Computed values

At the r2SCAN with HSE06 band edges level, As_{In} in ordered In0.125Al0.875N [#8] (chemically ordered alloy) (remark: the host's gap may be too narrow) shows a (0/2+) charge transition level above the VBM of 3.25 eV and a (0/2+) charge transition level below the CBM of 1.28 eV.

According to G0W0@r2SCAN + r2SCAN relaxation energies, P_{i} in α-quartz SiO2 [#154] (remark: a lower state may be missing; the host's gap may be too narrow; not converged with the cell's size; not checked against measurements) has a (0/+) charge transition level above the VBM of 4.48 eV and a (-/0) charge transition level above the VBM of 6.38 eV.

At the G0W0@r2SCAN + r2SCAN relaxation energies level, interstitial Cl in Si2ON2 [Cmc21] (remark: a lower state may be missing; the host's gap may be too narrow; not converged with the cell's size; not checked against measurements) shows a (0/+) charge transition level above the VBM of 1.93 eV and a (-/0) charge transition level above the VBM of 2.27 eV.

According to hybrid DFT (HSE06), monolayer 1T-ZrSe2 (free-standing) containing O2_Se (remark: the defect holds the carrier little better than the perfect sheet does; the same atoms are lower as another defect; such values missed their lab check) has a (0/2+) charge transition level above the VBM of -0.45 eV, a (0/2+) charge transition level below the CBM of 1.66 eV and an ε(+2/0) − E_vac of -6.63 eV.

According to DD-PBE0 on r2SCAN geometries, a single interstitial Cu atom in a-ZrO2 (energetically preferred site of each cell, arithmetic mean over cells) (remark: not checked against measurements; a learned potential made the glass) has a (+/2+) charge transition level above the VBM of 2.72 eV.

According to r2SCAN with HSE06 band edges, Ti_{i} in ordered Hf0.5Zr0.5O2 [#65] (remark: a lower state may be missing; less sure for a partly filled d or f shell; the carriers may be the host's own; a charge may not be stable; the host's gap may be too narrow) has a (2-/-) charge transition level above the VBM of 4.95 eV and a (2-/-) charge transition level below the CBM of 0.35 eV.

At the rev-vdW-DF2 level, B on Se's site in free-standing monolayer InSe (remark: such values missed their lab check) shows a (+/2+) charge transition level above the VBM of -0.71 eV, a (+/2+) charge transition level below the CBM of 2.17 eV, an ε(+2/+1) − E_vac of -6.87 eV, a (0/+) charge transition level above the VBM of 0.41 eV, a (0/+) charge transition level below the CBM of 1.06 eV and an ε(+1/0) − E_vac of -5.75 eV.

According to DFT (r2SCAN), O interstitial in amorphous In-Ga-Zn-O (In:Ga:Zn = 3:1:2) (O_a–O_b peroxo species when q = 0, r(O_a–Ga) = 1.92 Å, r(O_a–Zn) = 1.98 Å, r(O_b–Ga) = 2.02, 2.09 Å) (remark: a learned potential made the glass; not checked against measurements, and a related check on crystals missed; one site in one model) has a (2-/0) charge transition level above the VBM of 0.62 eV.

According to r2SCAN with HSE06 band edges + a polaron self-interaction correction, Na on Al's site in wurtzite AlN [P63mc] (remark: the host's gap may be too narrow) has a (2-/-) charge transition level above the VBM of 2.26 eV and a (2-/-) charge transition level below the CBM of 3.34 eV.

At the r2SCAN+rVV10 + SOC level, C on S's site in free-standing monolayer GeS (puckered) (remark: such values missed their lab check) shows a (2-/-) charge transition level above the VBM of 2.27 eV, a (2-/-) charge transition level below the CBM of -0.31 eV and an ε(-1/-2) − E_vac of -3.07 eV.

According to rev-vdW-DF2, W-site Mg in free-standing 2H-WSe2 single layer (remark: such values missed their lab check) has a (0/+) charge transition level above the VBM of -0.04 eV, a (0/+) charge transition level below the CBM of 1.64 eV, an ε(+1/0) − E_vac of -5.36 eV, a (-/0) charge transition level above the VBM of 0.79 eV, a (-/0) charge transition level below the CBM of 0.80 eV and an ε(0/-1) − E_vac of -4.52 eV.

At the G0W0@r2SCAN + r2SCAN+rVV10 relaxation energies level, Al_{Mo} in rhombohedral MoS2 (remark: a charge may not be stable; an unsure finite-size correction; not converged with the cell's size; not checked against measurements) shows a (3-/2-) charge transition level above the VBM of 1.35 eV.

At the HISS level, Ir_{i} in monoclinic HfO2 [#14] (μ_tot(q = 0) = 1 μB, μ_tot(q = -1) = 0 μB, q = -1 in a metastable atomic configuration) (remark: one charge is never the lowest (negative U); this method missed its lab check) shows a (-/0) charge transition level above the VBM of 4.80 eV and a (-/0) charge transition level below the CBM of 1.78 eV.

According to DD-RSH-CAM, Au_{i} in ZnInGaO4 [#160] (remark: a lower state may be missing; the guest may have taken a host atom's site; spin-orbit coupling matters here, and is left out; less sure for a partly filled d or f shell; the host's gap may be too wide; this method missed its lab check) has a (+/3+) charge transition level above the VBM of 1.93 eV and a (+/3+) charge transition level below the CBM of 2.53 eV.

According to DD-r2SCAN, O_{i} in 4H-SiC (most stable configuration of each charge state) (remark: not checked against measurements) has a (0/+) charge transition level above the VBM of 0.64 eV, a pressure coefficient of the (+1/0) charge transition level with respect to the valence band edge of -1 meV/GPa and a pressure coefficient of EC − ε(+1/0) of 4 meV/GPa.

According to G0W0@r2SCAN + r2SCAN relaxation energies, P_{i} in monoclinic ZrO2 (remark: a lower state may be missing; the host's gap may be too narrow; not converged with the cell's size; not checked against measurements) has a (+/3+) charge transition level above the VBM of 3.19 eV and a (3-/-) charge transition level above the VBM of 4.43 eV.